Calculated properties

## W at the Σ11 (113)[1-10] symmetric tilt grain boundary in fcc Rh, one solute atom per 0.84 nm²
RPBE results
remark: the same calculation in r2SCAN missed its lab check
ΔE_seg for the most stable segregation site, bulk Rh substitutional reference (negative = attractive): -0.01 eV

## initially bare Ir(111), after adsorbing 11.8 Br per nm², removal of one surface atom as IrBr3(g), 0.76 nm² cell
r2SCAN+rVV10 results
remark: not checked against measurements; a rebuilt layer, which a real surface needn't reach; an upper bound
ΔE_rem (minimum over sites found, any ligands supplied by the surface): 3.32 eV

## wz-AlN with a cation-site Sc concentration of 27.1%, (0001) film at +1% biaxial strain, one quasi-random Al35Sc13N48 cell
GGA-PBEsol results
remark: the same calculation in r2SCAN+rVV10 missed its lab check
k_t^2: 24.6 %

## clean Si(001)-2×1, strained by −1.5% in its plane, reaction N (adatom) + Si (top layer) → N (top layer) + Si (adatom) (incorporation of an adatom), 2.29 nm² cell
HSE06-D3(BJ)//r2SCAN+rVV10 results
remark: not checked against measurements
incorporation energy, with negative values meaning that incorporation is favored: -0.57 eV

## SiF₂* dissociation to SiF* + F* at the (321) surface of molybdenum
harmonic transition-state theory on optB88-vdW//rev-vdW-DF2 results
remark: the same calculation in rev-vdW-DF2 missed its lab check on barriers
log10 k_fwd (s⁻¹) at 200 °C: 11.0
log10 k_fwd (s⁻¹) at 300 °C: 11.3
log10 k_fwd (s⁻¹) at 400 °C: 11.6
log10 k_b (s⁻¹ per site, unit coverages) at 300 °C: 3.7
common logarithm of the reaction probability per molecule striking the surface from the gas at 300 °C: 0.0

## an O vacancy with added F near the interface of amorphous Al2O3 on amorphous InGaZn4O7, 1.9 Å into the amorphous Al2O3 from interface 1
HSE results
remark: one site in one model; a lower structure may be missing; not checked against measurements
defect passivation energy, F₂ molecule reference, mid-gap Fermi level of amorphous InGaZn₄O₇ (negative = energy released): -2.96 eV
reaction energy of passivation by HF with release of 1/2 H₂, Fermi level at midgap of amorphous InGaZn₄O₇ (negative = exothermic): -0.06 eV

## dissociative electron ionisation of an isolated HfFCl molecule giving neutral HfF, Cl⁺ and 2 outgoing electrons
ωB97M-V//ωB97X-D3(BJ) results
remark: not checked against measurements
thermodynamic threshold energy at 0 K: 18.01 eV

## interstitial hydrogen near the interfaces of Si₃N₄ with the two polar faces of Al₀.₂₅Ga₀.₇₅N, 3.6 Å into the Al0.25Ga0.75N from interface 1, the metal face, (0001), of Al0.25Ga0.75N against Si3N4, bonded to 1 N at charge +1, bonded to 1 Al + 2 Ga at charge -1
HSE results
remark: one site in one model; a metastable level; the H stays a proton, with its electrons on the stack's own atoms; its depth differs with its charge; this method missed its lab check
thermodynamic charge transition level ε(0/-1) referenced to the Al₀.₂₅Ga₀.₇₅N valence band maximum: 2.47 eV
energy from the 0/-1 defect transition level up to the Al₀.₂₅Ga₀.₇₅N CBM: 1.25 eV
E_t − E_v (0/-1), a-Si₃N₄: 1.68 eV
separation between the amorphous Si₃N₄ conduction-band edge and the 0/-1 trap level, E_C − E_t: 2.77 eV

## 3C-SiC, vanadium substituting for C
HSE results
remark: a further charge may be stable; this method missed its lab check
highest stable defect charge state: 3 e
lowest stable net charge: 0.00 e

## surface reaction Ti(NH)F₃_ads → TiNF₃_ads + H_ads on TiN(100), N/Ti termination
RPBE//rev-vdW-DF2 results
remark: this method puts whole depositions too far uphill
ΔE_rxn (species adsorbed separately): 0.87 eV

## zinc-blende InP (F-43m), Sb on In's site, charge 0, atom: Sb with 4 P at 2.65 to 2.70 Å, part of the defect
r²SCAN results
ground-state Bader charge of Sb: 0.78 e

## alpha-Al₂O₃ (R-3c), defect pair of Mg substituting for Al and the H interstitial (Mg_Al–Hᵢ), charge -1, spin 1/2, about C3 symmetry, nucleus: O with 4 Al at 1.88 to 1.99 Å and 1 H at 2.03 Å, 2.03 Å from the atom with the most spin, mean of 3 alike
PBEsol on HSE06 geometries results
remark: this charge is never the stable one
a_iso(¹⁷O): -38.5 MHz
¹⁷O axial hyperfine parameter b with A∥ = a + 2b: -10.0 MHz
¹⁷O quadrupole coupling constant: 2.10 MHz
N↑ − N↓ in the atom's Voronoi cell: 0.058 electrons

## the gas-phase dissociation B2Br4 → BBr2 + BBr2, parent molecule: diboron tetrabromide
CCSD(T)//ωB97X-D3(BJ) results
remark: not checked against measurements
0 K bond dissociation energy: 4.32 eV

## surface reaction CH₂OH_ads → CHOH_ads + H_ads on NiAl(110), Al/Ni termination
harmonic transition-state theory on rev-vdW-DF2 results
remark: this method missed its lab check on barriers
log10 k_fwd (s⁻¹) at 200 °C: 5.7
log10 k_fwd (s⁻¹) at 300 °C: 7.0
log10 k_fwd (s⁻¹) at 400 °C: 7.8
log10 k_b (s⁻¹ per site, unit coverages) at 300 °C: 9.0

## amorphous In-Ga-Zn oxide (In:Ga:Zn = 1:2:1), In atom (bonded to 4 O and 1 H; to 5 O without the defect; 1.91 Å from the defect) at an O vacancy holding two H (charge 0; as two H on metals; the missing O was bonded to 1 In, 2 Ga and 1 Zn; nearest metals Ga at 1.8 Å, Ga at 2.1 Å, In at 2.1 Å, Zn at 2.6 Å and Zn at 3.6 Å)
LAK on r2SCAN geometries results
remark: such values missed their lab check, which had only other elements; a learned potential made the glass
nuclear quadrupole interaction constant C_Q(¹¹⁵In): 354 MHz

## InGaZnO4 (P2/m), F on O's site next to N on O's site, Ga and Zn ordered in rows, charge +1, spin 1/2, on the O site with 2 Ga and 2 Zn at a mean 2.03 Å and the O site with 3 In and 1 Zn at a mean 2.12 Å, about Cs symmetry, nucleus: N with 2 Ga at 1.92 Å and 1 Zn at 1.95 Å, part of the defect and with the most spin
r2SCAN on HSE06 geometries results
remark: in a test radical the isotropic part was over 25% off the all-electron value
isotropic part of the nitrogen-14 hyperfine tensor: 60.0 MHz
¹⁴N dipolar HFCC A_dip (A∥ = A_iso + 2A_dip): 39.3 MHz